Computed values

Calculations on an O atom (bonded to 2 In, 1 Ga and 1 Zn; 2.79 Å from the defect) at interstitial H (charge -1; as a hydroxyl; nearest metals Zn at 2.4 Å, Zn at 2.4 Å, In at 2.7 Å, In at 2.7 Å and Ga at 2.7 Å) in amorphous mixed oxide of indium, gallium and zinc in the atomic proportions 5:1:3 with r²SCAN (remark: such values missed their lab check; a learned potential made the glass; it may ionize in a larger cell; metals trap two of the electrons, and in HSE06 such forms are almost never as stable as charge +1; the sign means little, as η is near 1) yield a nuclear quadrupole coupling constant C_Q of ¹⁷O of -1.50 MHz and a quadrupolar asymmetry parameter η_Q of 0.96.

With r2SCAN+rVV10, we obtain for one CO molecule in porous OSG (SiCOH) network of composition Si27C18O45H54 with three Si atoms for every two methyl groups (energetically preferred site in one glass model, centered 2.81 Å from the nearest atom of the unperturbed network, closest approach C–H at 2.84 Å, guest at rest) (remark: the glass is a bond-switching model) a total Bader charge of the molecule of -0.01 e, a guest molecule bond length of 1.137 angstrom, a displacement of the most displaced atom of the amorphous host of 0.17 angstrom and a deformation energy of the glass of 0.01 eV.

With rev-vdW-DF2//r2SCAN+rVV10, we obtain for the reaction Ru(tmm)(CO)3 → C7H5O3Ru* + H* (by C-H scission; Ru(tmm)(CO)3 = tricarbonyl(trimethylenemethane)ruthenium) at a full inhibitor layer of trimethoxy(propyl)silane (bound by Si(nPr)(OMe)3 → SiC6H15O3* + ½ H2; 1.9 per nm²) on clean ruthenium (0001) surface (in-plane cell area 1.57 nm²) (remark: not checked against measurements; an unconfirmed saddle; the inhibitors move aside, over an unknown barrier) an apparent barrier (transition state vs. separated reactants) of 0.43 eV, an activation energy E_a referenced to the adsorbed state of 0.84 eV and a change in transition-state energy due to the inhibitor (inhibited − uninhibited, most favorable site on each) of 3.46 eV.

With r2SCAN-D4/SMD//B3LYP-D4, we obtain for the aqueous cleavage of the Si-O bond of Si(CH3)3-OSi(OH)3 (a cluster model of a silylated oxide or low-k film) by H2F3⁻ (3 further explicit waters, etchant at 1 mol/L, direct path with no adduct) (remark: this method missed its lab check) a Gibbs free energy barrier at 25 °C (largest rise from the reactants or any preceding minimum) of 73.5 kJ/mol and a log10(k_Eyring/s⁻¹) per bond at 25 °C with 1 mol/L etchant of -0.1.

With ωB97M(2)//PBE0-D3(BJ), we obtain for the gas-phase reaction AlCl2(NEtMe) → AlHCl2 + MeN=CHMe (remark: not checked against measurements) a ΔH(298 K) of reaction of 164.0 kJ/mol.

With r2SCAN + Landauer transport, we obtain for the C54 TiSi2(001) / 11.9 Cl atoms per nm² / C54 TiSi2(001) junction (listed from the bottom up, close-packed rows parallel, with a the shortest axis and c the longest) (remark: this method missed its lab check on sharp joins of pure metals; an idealized interface; a lower structure may exist) a resistance–area product (RA) of 85.4 fΩ m², an average electron reflection coefficient of 97.9 % and a Landauer conductance divided by cross-sectional area of 0.01146 ×10¹⁵ S/m².

Calculations on the reaction [C8H10O2Si]H* + RuO4 → [C8H10O2Si]ORuO2(OH)* at a full inhibitor layer of trimethoxy(phenyl)silane (bound by SiPh(OMe)3 + H* → SiC8H11O2* + CH4O; 2.1 per nm²) on amorphous SiO2 with 4.1 OH per nm² (1.45 nm² cell, gas at 10 Pa) with transition-state theory on r2SCAN+rVV10 (remark: not checked against measurements; one patch of a glass that a learned potential made; the slab has a lower form; with estimated vibrations) yield an Arrhenius activation energy at 250 °C, relative to the adsorbed state of 0.65 eV, a log10 of the frequency factor for reaction of the adsorbed molecule in s⁻¹ at 250 °C of 11.3, a log10 k_fwd (k_fwd in s⁻¹, adsorbed reactant) at 250 °C of 5.0, a lg(k_rev/s⁻¹), T = 250 °C of -4.9 and a log10 of the reactive sticking probability at 250 °C of -6.4.

Calculations on gaseous AuF (name: gold monofluoride) with B2GP-PLYP-D3(BJ)//ωB97X-D3(BJ) (remark: not checked against measurements; includes a large, rough spin-orbit shift) yield an ionization energy without geometry relaxation of 11.13 eV and an adiabatic IE of 11.01 eV.